Simulation summary

CsBaSb (space group P4/nmm) was studied in DFT-PBEsol (remark: without LO-TO splitting), where its maximum zone-center phonon frequency (no LO-TO splitting) equals 100 cm-1.
tetragonal SmIr2Sn2 (space group I4/mmm) was studied in DFT-r2SCAN (remark: without LO-TO splitting), where its maximum zone-center phonon frequency (no LO-TO splitting) equals 229 cm-1.
Within HSE06+D3, orthorhombic SnCl3Br (space group Pmn2_1) (at 1.5 GPa) (remark: without LO-TO splitting) is found to have a maximum zone-center phonon frequency (no LO-TO splitting) of 395 cm-1.
Within DFT-HSE06, orthorhombic YNiB2 (space group Amm2) (remark: without LO-TO splitting) is found to have a maximum zone-center phonon frequency (no LO-TO splitting) of 1038 cm-1.
ScAu5 (space group F-43m) was studied in DFT-r2SCAN (remark: without LO-TO splitting), where its maximum zone-center phonon frequency (no LO-TO splitting) equals 245 cm-1.
tetragonal Rh5Zn (space group P4/mmm) (+0.8% biaxial strain in the (001) plane) was studied in SevenNet-0 (machine-learned potential) (remark: without LO-TO splitting), where its maximum zone-center phonon frequency (no LO-TO splitting) equals 197 cm-1.
orthorhombic KLaTi2O6 (space group Imm2) was studied in LC-ωPBE (remark: without LO-TO splitting), where its maximum zone-center phonon frequency (no LO-TO splitting) equals 875 cm-1.
Within r2SCAN+D3(BJ), monoclinic AuSbS2 (space group Pm) (remark: without LO-TO splitting) is found to have a maximum zone-center phonon frequency (no LO-TO splitting) of 380 cm-1.
Within DFT-r2SCAN, trigonal Mg2Cd4S3Se3 (space group P3m1) (at 1.5 GPa) (remark: without LO-TO splitting) is found to have a maximum zone-center phonon frequency (no LO-TO splitting) of 378 cm-1.
orthorhombic W3MoRu2 (space group Cmmm) (on the lattice of Nb3MoRu2) was studied in PET-OMAD-S (machine-learned potential) (remark: without LO-TO splitting), where its maximum zone-center phonon frequency (no LO-TO splitting) equals 209 cm-1.
cubic VIr3 (space group Pm-3m) was studied in DFT-HSE06 (remark: without LO-TO splitting), where its maximum zone-center phonon frequency (no LO-TO splitting) equals 193 cm-1.
monoclinic Fe5Ga (space group C2/m) (+0.8% uniaxial strain along [010]) was studied in DFT-r2SCAN (remark: without LO-TO splitting), where its maximum zone-center phonon frequency (no LO-TO splitting) equals 317 cm-1.